{"formula": "free-standing slab model of the anatase (I41/amd) TiO2 (112) surface containing 6 cation layers", "case": "HF adsorbed on both faces, 1 per 29 Å² on each", "xc": "HSE06 on r²SCAN+rVV10 geometries", "remark": "not checked against measurements; sensitive to the arrangement of H; the k-mesh can miss a band edge", "electron affinity (from the bulk band edge, mean of both faces) [eV]": 5.41}
{"formula": "free-standing (100) slab of polar orthorhombic (Pca21) HfO2 with 6 cation layers", "case": "P ∥ c, 1 × (O → 2 F) per face, 25 Å² cell", "xc": "one-shot HSE06 on r²SCAN+rVV10 orbitals and geometries", "remark": "not checked against measurements; the k-mesh can miss a band edge", "electron affinity (from the bulk band edge, mean of both faces) [eV]": 2.81}
{"formula": "substrate-free ZrO2 film 4 cation layers thick, cut parallel to the (110) plane of the tetragonal P42/nmc crystal", "case": "planes indexed using lattice constants 3.6, 3.6, 5.2 Å, after adsorption of 2 H2O on each face of the 26 Å² cell", "xc": "HSE06 on r²SCAN+rVV10 geometries", "remark": "not checked against measurements; sensitive to the arrangement of H; the k-mesh can miss a band edge", "electron affinity (from the bulk band edge, mean of both faces) [eV]": 0.98}
{"formula": "3-cation-layer free-standing (001) slab of α-PbO2-structured GeO2 (Pbcn)", "case": "indexed with a = 4.3 Å, b = 5.3 Å, c = 4.8 Å, no adsorbates", "xc": "one-shot HSE06 on r²SCAN+rVV10 orbitals and geometries", "remark": "not checked against measurements; it may have no barrier to the lower form; only metastable; the k-mesh can miss a band edge", "electron affinity (from the bulk band edge, mean of both faces) [eV]": 4.83}
{"formula": "unsupported (010) nanosheet comprising 6 cationic layers of orthorhombic Pbcn-Hf0.5Zr0.5O2", "case": "clean slab, Hf and Zr on alternating planes, indexed to a 4.9 × 5.7 × 5.2 Å bulk cell", "xc": "one-shot HSE06 on r²SCAN+rVV10 orbitals and geometries", "remark": "not checked against measurements; the k-mesh can miss a band edge", "electron affinity (from the bulk band edge, face with the higher vacuum level) [eV]": 2.37, "electron affinity (from the bulk band edge, face with the lower vacuum level) [eV]": 2.05}
{"formula": "free-standing α-Ga2O3 in the corundum structure (R-3c, (11-20) slab, thickness = 6 cation layers)", "case": "indexed with a = 5.0 Å, b = 5.0 Å, c = 13.4 Å, no adsorbates", "xc": "one-shot HSE06 on r²SCAN+rVV10 orbitals and geometries", "remark": "not checked against measurements; the k-mesh can miss a band edge", "electron affinity (from the bulk band edge, mean of both faces) [eV]": 4.57}
{"formula": "free-standing α-Al2O3 in the corundum structure (R-3c, (0001) slab, thickness = 8 cation layers)", "case": "planes indexed using lattice constants 4.8, 4.8, 13.0 Å, after adsorption of 2 HF on each face of the 20 Å² cell", "xc": "one-shot HSE06 on r²SCAN+rVV10 orbitals and geometries", "remark": "not checked against measurements; sensitive to the arrangement of H; the k-mesh can miss a band edge", "electron affinity (from the bulk band edge, face with the higher vacuum level) [eV]": 0.03, "electron affinity (from the bulk band edge, face with the lower vacuum level) [eV]": -1.46}
{"formula": "a free-standing (11-20) film of 5 cation layers cut from wurtzite (P63mc) AlN", "case": "bare", "xc": "r²SCAN+rVV10", "remark": "not checked against measurements; the k-mesh can miss a band edge", "electron affinity (from the bulk band edge, mean of both faces) [eV]": 1.45}